Simulation summary

Mg2AgInS4 in #8 by DFT-PBEsol → GH 15.89 GPa, polycrystalline Young's modulus (Hill) 43.51 GPa, Poisson's ratio (Voigt–Reuss–Hill average) 0.369, vL (polycrystal) 4.621 km s⁻¹, polycrystalline transverse sound velocity 2.104 km s⁻¹
Zr2TaIr in #65 by hybrid DFT (HSE06) → near-Fermi-level density of states (DOS, window half-width ≈ 0.4 eV) 0.641 states/eV per atom, highest Gamma-point phonon wavenumber of the calculated cell 219.1 cm-1